Task: estimate the rev-vdW-DF2 result for diffusion of the Co vacancy along the coincidence interface of B20 CoSi(001) with two sheets of graphene (4:15 coincidence cell, 15° rotation, graphene strained 0.8% and -3%) (remark: the same calculation in r2SCAN missed its lab check; an idealized interface; not relaxed in its magnetic state; the interface was relaxed in a higher electronic state).
Answer: barrier height for diffusive migration along [100] 1.76 eV

Task: estimate the HSE06 on r2SCAN geometries result for an O atom (bonded to 2 In and 2 Zn; 2.88 Å from the defect) at interstitial H (charge -1; as a hydroxyl; nearest metals Zn at 2.2 Å, In at 2.4 Å, In at 2.5 Å, In at 2.7 Å and In at 3.1 Å) in amorphous indium-zinc oxide (5:1 In:Zn) (remark: such values missed their lab check; a learned potential made the glass; the structure isn't a minimum in HSE06; it may ionize in a larger cell; metals trap two of the electrons, and in HSE06 such forms are almost never as stable as charge +1; includes a lasting rearrangement of the glass).
Answer: NQCC C_Q for ¹⁷O 1.78 MHz

Task: estimate the DFT-PBEsol result for P-doped wurtzite Al0.75Sc0.25N (4.17% anion substitution) (stress-free, one Al36Sc12P2N46 SQS, most favourable unconstrained ferroelectric reversal path identified in a cell of 48 f.u.) (remark: not checked against measurements).
Answer: polarization reversal barrier 74.9 meV per formula unit

Task: estimate the r2SCAN+rVV10 result for a loss peak (mostly the scissor of NH2 bonded to Si) in the infrared difference spectrum (after less before, reacting groups only, field normal to the surface, 20 cm-1 line width) of the step N-H* + SiPh(OMe)3 → N-SiPh(OMe)2* + MeOH on (0001)-oriented β-Si3N4 with 6.0 NH2 and 6.0 NH surface species per nm² (cell area 1.5 nm²) (remark: not checked against measurements; the product may have lower forms).
Answer: loss of infrared intensity per cell, expressed as that of a single line of equal height 70 km/mol